Simulation summary

Crystal & System & Method & Length of the newly formed Si–F bond in the product [angstrom] & Length of the newly formed N–C bond in the product [angstrom] \\
\hline
β-phase Si3N4 (0001) surface functionalized with fluorine at 6.0 atoms/nm² and NH at 6.0 groups/nm² & etch step (*N)2SiF2 + CHF3(g) → (*N)SiF3 + *N(CHF2) (CHF3 breaking the Si-N back bond; once the site has reacted with 1 HF; the site also has a dative bond to *NH2), 1.50 nm² surface cell & r2SCAN+rVV10 & 1.64 & 1.45 \\